Calculated properties

## bare Ru(0001), reaction Ru(tmm)(CO)3 → Ru(tmm)(CO)3* (between the inhibitors; Ru(tmm)(CO)3 = tricarbonyl(trimethylenemethane)ruthenium) at a full inhibitor layer of acetylacetone (enol) (bound by Hacac → C5H7O2* + ½ H2; 2.5 per nm²), less one molecule per cell,, 1.57 nm² cell
rev-vdW-DF2//r2SCAN+rVV10 results
remark: not checked against measurements
reaction energy from the separated reactants to the adsorbed products: -2.18 eV

## α-cristobalite SiO2(101) slab with single (Q3) silanols at a coverage of 4.9 nm⁻², C atom (in C7H11HfN; bonded to 3 H and N; one of 2 alike) of the adsorbed product of the step O-Hf(C5H5)(NMe2)2* + H → O-Hf(C5H5)(NMe2)* + HNMe2 (earlier: HfCp(NMe2)3 binds at O-H and loses NMe2 as HNMe2), coverage 0.61 per nm²
HSE06 ΔSCF on r2SCAN+rVV10 geometries results
remark: not checked against measurements; the product may have lower forms
C 1s CLS (reference: C bonded to 3 H and 1 N in CpHf(NMe2)3 gas): -0.32 eV

## Ir65Al35 (amorphous), melt-quenched
PBEsol results
remark: a learned potential made the glass
closest Al···Al contact: 2.54 angstrom
min. Al-to-Ir NN distance: 2.37 angstrom
closest Ir···Ir contact: 2.50 angstrom

## substitutional N on the O site in amorphous In-Ga-O (In:Ga = 1:2), at an O site originally bonded to Ga at 1.83 Å, In at 2.06 Å, In at 2.15 Å, Fermi level at the conduction band minimum, against ½N2 and ½O2
HISS results
remark: a learned potential made the glass; not checked against measurements, and a related check on crystals missed; a single hole may be bound too weakly; one site in one model
formation energy in charge state 0: 4.54 eV

## amorphous 5:1:6 indium-gallium-zinc oxide, O atom (bonded to 2 In and 2 Zn; 3.31 Å from the defect) at interstitial H (charge +1; as a hydroxyl; nearest metals In at 2.5 Å, In at 2.7 Å, In at 2.7 Å, Zn at 2.8 Å and Zn at 3.0 Å)
LAK on r2SCAN geometries results
remark: such values missed their lab check; a learned potential made the glass; the sign means little, as η is near 1
NQCC C_Q for ¹⁷O: -1.89 MHz

## gas-phase dissociative ionization e⁻ + Ti(NMe2)(OH)2 → Ti(NMe2)(OH) + OH⁺ + 2 e⁻
r2SCAN-D4//ωB97X-D3(BJ) results
remark: not checked against measurements
0 K thermochemical threshold energy: 18.25 eV

## gas-phase reaction SnH3(OMe) → SnH3 + OMe
PBE0-D3(BJ) results
remark: not checked against measurements
bond dissociation enthalpy at 298 K: 300.2 kJ mol⁻¹
reaction entropy at 298 K and 1 bar: 151 J/(mol K)

## SiMe3(NMe2) adsorbed on fluorinated monoclinic HfO2(-111), with 18.3 F per nm², coverage 0.76 per nm², intact
r2SCAN+rVV10 results
remark: the surface is metastable, as it has a lower form; a bond of the surface opens
E_def(surface): 1.78 eV
adsorbate deformation energy: 0.32 eV
E_int between the deformed adsorbate and surface: -3.19 eV
nonlocal dispersion contribution to the adsorption energy: -0.21 eV

## Gd,Si-codoped polar orthorhombic (Pca2_1) HfO2 with Gd on 12.5% and Si on 6.25% of the cation sites and compensating vacancies on 3.12% of the O sites, stress-free, one quasi-random Hf26Gd4Si2O62 cell, single domain, axis 1 the long one and 3 along the polarization as counted from fluorite
LDA results
remark: not checked against measurements; the polar phase is strongly distorted
d31 piezoelectric coefficient: -4.0 pm/V
d32 piezoelectric coefficient: -1.9 pm/V
d15 piezoelectric coefficient: -0.2 pm/V
d24 piezoelectric coefficient: 10.4 pm/V

## bond scission of adsorbed CF2 that gives CF* and F* on tungsten (110)
rev-vdW-DF2 results
remark: this method missed its lab check; no saddle, as the path falls straight to the products; the top lies below the separated reactants or products
proposed-path barrier height above the adsorbed initial state: -0.02 eV

## the aqueous cleavage of the Hf-N bond of Hf(OH)3-NHHf(OH)3 (a cluster model of the oxidised surface of a nitride of Hf) by H2O2 (keeping its O-O bond), 3 further explicit waters, etchant at 1 mol/L, a path on which the metal first binds the new group
r2SCAN-D4/SMD//B3LYP-D4 results
remark: this method missed its lab check; no saddle was found, so a constrained structure stands in for it; includes the metal's uptake of water; the metal may hold too few waters; forms with a further bridge, which can be much lower, were left out
G_rel of the 3rd TS (Hf-N bond-breaking step, T = 25 °C, zero at isolated reactants): -120.0 kJ mol⁻¹

## Ru(CH5N)(H2O)5³⁺ (aq), octahedral, doublet, ligand bound by 1 amine N; ligand, in any protonation state: methylamine
ωB97M-V/SMD//B3LYP-D4 with no outer waters results
HOMO level: -10.667 eV
E(LUMO) (may correspond to a diffuse state): -1.700 eV
continuum solvation free energy ΔG_solv: -1914.8 kJ mol⁻¹
magnitude of the dipole moment with the center of mass as origin: 2.35 D

## c-indium oxide, Si_In–N_O center, charge +1, spin 1/2, on the In site with 6 O at a mean 2.19 Å, about C1 symmetry, nucleus: In with 5 O at 2.13 to 2.40 Å and 1 N at 2.14 Å, 2.14 Å from the atom with the most spin
r2SCAN on HSE06 geometries results
remark: this charge is never the stable one
e²Qq/h of ¹¹⁵In: -161 MHz
integrated spin magnetization in the atom's Voronoi volume: -0.005 electrons

## 4H-SiC slab with SiO2-covered polar surfaces, interstitial H (charge -1; 2.5 Å into the 4H-SiC from the interface at the Si face (0001) of 4H-SiC; nearest its centre are H at 0.0 Å, Si at 1.7 Å and Si at 1.8 Å) in a stack
PBEsol on HSE06 geometries results
remark: atoms' shifts narrowly missed their lab check; one small model of the interface
change in initial-state Si 2p binding energy caused by the defect at one atom 1.7 Å from its centre: -0.67 eV
defect-induced initial-state Si 2p binding-energy shift averaged over 2 atoms 1.8 Å from the defect center: -0.49 eV
change in initial-state Si 2p binding energy caused by the defect at one atom 1.9 Å from its centre: -0.48 eV
defect-induced initial-state C 1s binding-energy shift averaged over 3 atoms 2.2 Å from the defect center: -0.68 eV
change in C 1s binding energy on introducing the defect (initial-state model, single atom, lower in value of 2 kinds of site 2.3 Å from the defect centre): -0.69 eV
initial-state contribution to the defect-induced C 1s binding-energy shift ΔEB, averaged over 2 atoms 2.3 Å from the defect center (algebraically higher of 2 distinct shifts at that distance): -0.54 eV

## lanthanum–germanium co-doped tetragonal HfO2 (P42/nmc), on 12.5% and 6.25% of cation sites respectively, with 3.12% of O sites vacant as compensation, stress-free, one quasi-random Hf26La4Ge2O62 cell
r2SCAN+rVV10 results
remark: the tetragonal cell is distorted, and is tetragonal only on average
effective coordination of La atoms: 7.5
mean bond length around La: 2.438 angstrom
effective coordination of Hf atoms: 6.5
mean bond length around Hf: 2.132 angstrom
effective coordination of Ge atoms: 4.0
mean bond length around Ge: 1.784 angstrom

## Al at the Σ3 (111)[1-10] symmetric tilt grain boundary in bcc Mo, one solute atom per 0.69 nm²
r²SCAN results
remark: only its sign was checked against measurements
free-surface minus interface segregation energy per solute atom (Rice-Wang, negative = embrittling), with the solute at its as-cleaved surface site: -0.46 eV
ΔW_sep per unit area, no solute redistribution after cleavage: -0.11 J/m2

## niobium tin carbide MAX phase
r2SCAN + spin-orbit coupling results
remark: not checked against measurements
ρ₀λ product along a (constant mean free path approximation): 9.80 ×10⁻¹⁶ Ω m²
ρ₀λ product along c (constant mean free path approximation): 18.9 ×10⁻¹⁶ Ω m²
direction-averaged ρ₀λ product (constant mean free path approximation): 11.7 ×10⁻¹⁶ Ω m²

## SiBrCl3* → SiBrCl2* + Cl* on the Si-terminated C54-TiSi2(111) surface
RPBE//rev-vdW-DF2 results
remark: not checked against measurements
reaction energy with each species adsorbed separately: -0.32 eV

## V_O near the m-HfO2(001)/a-SiO2 interface, 2.0 Å into the amorphous SiO2 from interface 1, at a site bonded to 2 Si
HISS results
remark: one site in one model; shallow levels aren't counted; a nearby site is lower; a lower state of another sort isn't counted
stable charge state with the Fermi level at the VBM of monoclinic HfO2: 2 e
defect charge state favoured when the Fermi level sits at the conduction-band minimum of m-HfO2: 0.00 e

## amorphous Al2O3 with 7.2 OH per nm², bis(cyclopentadienyl)dihydridomolybdenum adsorbed, 1.11 nm² cell
transition-state theory on r2SCAN+rVV10 results
remark: not checked against measurements; one patch of a glass that a learned potential made; the slab has a lower form
Arrhenius activation energy of molecular desorption at 250 °C: 1.01 eV
log10 A (s⁻¹), molecular desorption, 250 °C: 17.4
base-10 logarithm of the rate constant for desorption of the intact molecule in s⁻¹ at 150 °C: 5.3
base-10 logarithm of the rate constant for desorption of the intact molecule in s⁻¹ at 250 °C: 7.6
base-10 logarithm of the rate constant for desorption of the intact molecule in s⁻¹ at 350 °C: 9.2
base-10 logarithm of the rate constant for desorption of the intact molecule in s⁻¹ at 450 °C: 10.3

## SiH4 on an otherwise clean Cu(110) surface, coverage 0.93 per nm², reacted: split into SiH3 (on Cu) and H (on Cu), 1 Si-H bond opened
rev-vdW-DF2 results
remark: the same calculation in r2SCAN+rVV10 missed its lab check; other products may be lower
adsorption energy with surface reaction, referenced to the gas-phase molecule (exothermic negative): -1.13 eV

## alpha-tin monoxide, Ta_i
DD-RSH-CAM results
remark: a lower state may be missing; a charge may not be stable; this method missed its lab check
highest stable charge q: 3 e

## silicon, N_i–C_i center, charge 0, spin 1/2, about Cs symmetry, nucleus: Si with 4 Si at 2.33 to 2.36 Å, 5.14 Å from the atom with the most spin, mean of 2 alike
PBEsol on HSE06 geometries results
integrated spin magnetization in the atom's Voronoi volume: 0.016 electrons

## zircon-type ZrSiO4, V_Si, charge -3, spin 1/2, about Cs symmetry, nucleus: Zr with 8 O at 2.06 to 2.27 Å, 2.06 Å from the atom with the most spin
PBEsol on HSE06 geometries results
remark: this charge is never the stable one; the isotropic part is numerically unsure by about 3 MHz; the isotropic part lacks core polarization
⁹¹Zr Fermi contact term A_iso: 2.36 MHz